Calculated properties

Within TASK, nitrogen interstitial near the heterointerface of an amorphous SiO2 film on amorphous InGaZnO4 (1.8 Å into the amorphous InGaZnO4 from interface 2, bonded to 1 Ga + 2 O at charge +3, bonded to 1 In + 1 O + 1 Si + 1 Zn at charge -1) (remark: one site in one model; the glass itself may hold the carrier; not converged with the cell's size; the same calculation in HSE06 missed its lab check) is found to have an ε(+3/+2) − E_VBM, a-InGaZnO4 of 0.52 eV and an ε(+2/+1) − E_VBM, a-InGaZnO4 of 0.06 eV.
C on O's site with added F near the interface of amorphous Al2O3 on amorphous InGaZnO4 (2.8 Å into the amorphous InGaZnO4 from interface 1) was studied in TASK (remark: one site in one model; one charge is only metastable; the glass itself may hold the carrier; includes a wider rearrangement of the stack; an unsure charge correction; the same calculation in HSE06 missed its lab check), where its ε(+5/+4) − E_VBM, a-InGaZnO4 equals 2.50 eV.